Computed values

According to HSE, the B_Ga–V_Ga pair in ZB GaAs (charge -1, spin 1, about Cs symmetry, nucleus: As with 1 B at 2.16 Å and 3 Ga at 2.49 Å, 3.56 Å from the atom with the most spin) (remark: the isotropic part lacks core polarization; in a test radical the isotropic part was over 25% off the all-electron value) has a ⁷⁵As principal hyperfine coupling constant of smallest magnitude of 11.5 MHz, a ⁷⁵As hyperfine principal component A_2 (ordered by magnitude) of 12.5 MHz and a ⁷⁵As hyperfine principal component A_zz (largest in magnitude) of 29.8 MHz.